AgFeS$_2$O$_8$ (C2/m, No. 12), Mn$_{\mathrm{Fe}}$ defect, site fraction 1/4 by HSE06 (remark: not the ground state; doubtful: it includes the strain energy of another functional's geometry) → energy of substitution -0.06 eV
δ-HfN, Mg$_{\mathrm{Hf}}$ defect, site fraction 1/27 by r2SCAN+SOC (remark: doubtful) → energy of substitution 0.64 eV
Ba$_3$SrNb$_2$O$_9$ (P$\bar{3}$m1, No. 164), Na$_{\mathrm{Ba}}$ defect (12-fold site), site fraction 1/9 by r2SCAN (remark: doubtful: the cell's symmetry or starting geometry may have kept it from a lower structure) → energy of substitution 5.46 eV
SeS (P2$_1$2$_1$2$_1$, No. 19), Sb$_{\mathrm{S}}$ defect (site 2 of 2), site fraction 1/16 by HSE06+D3(BJ) → energy of substitution 0.64 eV